HSE predicts that Co2Ge [P-62m] (remark: doubtful: the cell isn't fully relaxed) has an energy of formation of -0.09 eV per atom.